Simulation summary

| crystal | space group | theory | remark | alloy formation enthalpy from the I-4m2 parent compounds Ge2C and Sn2C [meV atom⁻¹] |
|---|---|---|---|---|
| SnGe7C4 | C2, #5 | DFT (r2SCAN) | doubtful: the cell and its end members may not have kept one structure | 42.68 |
| Sn3GeC2 | I-4m2, #119 | PET-MAD-S 1.6 (machine-learned potential) | doubtful: the cell and its end members may not have kept one structure | 0.671 |